{"compound": "BaPd2SbBi", "space_group": "Pmm2, no. 25", "system": "-2.4% biaxial strain in the (001) plane", "method": "DFT (PBE)", "volume [A^3/atom]": 25.5}
{"compound": "PbCaTi2O6", "space_group": "I-42m, no. 121", "method": "r2SCAN meta-GGA", "heat of formation [eV atom⁻¹]": -2.96}
{"compound": "TaNb5P6", "space_group": "Imm2, no. 44", "system": "-2.4% biaxial strain in the (010) plane", "method": "optB88-vdW", "density of electronic states g(E) within roughly 0.4 eV on either side of the Fermi level [states/eV per atom]": 0.239}
{"compound": "SrPbZrTiO6", "space_group": "Pmm2, no. 25", "method": "PBE+U", "mh* (harmonic average over directions) [mₑ]": 0.569}
{"compound": "FeCo2Ni3", "space_group": "P4mm, no. 99", "method": "vdW-DF", "calculated electronic band gap [eV]": 0.00}
{"compound": "AgPd2Sn", "space_group": "F-43m, no. 216", "method": "DFT (PBEsol)", "density of electronic states g(E) within roughly 0.2 eV on either side of the Fermi level [states/eV per atom]": 0.415, "average band velocity magnitude at EF [10⁵ m/s]": 8.826}
{"compound": "InGa3Se3S", "space_group": "P3m1, no. 156", "system": "-2.4% biaxial strain in the (0001) plane", "method": "PBE+D3(BJ)", "lattice strain Δd/d0 of the (0001) planes [%]": 1.239}
{"compound": "TaVN2", "space_group": "P-6m2, no. 187", "method": "MACE-MPA-0 (machine-learned potential)", "volume [A^3/atom]": 9.9}